Computed values

Rb3H6TeO6Cl3 in R-3c was studied in r2SCAN, where its mean atoms-in-molecules (AIM) charge on Rb equals 0.88 e, its mean atoms-in-molecules (AIM) charge on H equals 0.61 e, its mean atoms-in-molecules (AIM) charge on Te equals 3.48 e, its mean atoms-in-molecules (AIM) charge on Cl equals -0.81 e and its mean atoms-in-molecules (AIM) charge on O equals -1.23 e.

Y5Sb4Te in #71 was studied in r²SCAN+rVV10, where its mean atoms-in-molecules (AIM) charge on Y equals 1.73 e, its mean atoms-in-molecules (AIM) charge on Sb equals -1.80 e and its mean atoms-in-molecules (AIM) charge on Te equals -1.45 e.